Within PBEsol+DMFT, HfNbInC in P-3m1, trigonal is found to have a highest long-lived on-site d-electron moment in the paramagnetic (PM) phase of 0.000 Bohr magnetons, a maximum equal-time d-shell moment of 1.703 Bohr magnetons and a quasiparticle mass enhancement of 1.050.